Calculated properties

r2SCAN+rVV10 predicts that a single Cu adatom at a type-A step edge (square microfacet) of Ti(0001) (remark: this method missed its lab check on barriers) has an activation energy for adatom hopping along the foot of the step of 0.323 eV, an activation energy for hopping down over the step edge, starting at the upper edge of 0.745 eV and an energy barrier for an adatom at the upper step edge to descend by exchange with a step-edge atom of 0.232 eV.